Simulation summary

Calculations on the reaction Ir(EtCp)(cod)* + H* → Ir(cod)* + EtCpH* on Ir(211) precovered with 5.5 H per nm² (1.82 nm² cell, EtCpH: 1-ethylcyclopentadiene, cod: 1,5-cyclooctadiene) with RPBE//rev-vdW-DF2 (remark: an adsorbate's ring lies on the surface, and has nearly left its metal; the barrier may be far too high, as the path may not begin at the reactant's lowest pose; the barrier may be too low, as DFT didn't follow the whole path; only an estimate, as no saddle converged) yield an activation barrier from reactants adsorbed at infinite separation of 1.32 eV.
With RPBE//rev-vdW-DF2, we obtain for the reaction Rh(acac)(cod)* + O* → Rh(CH3C(O)CHC(CH2)O)(cod)* + OH* on Rh(100) (acac: acetylacetonate, cod: 1,5-cyclooctadiene) an activation barrier from reactants adsorbed at infinite separation of 1.03 eV.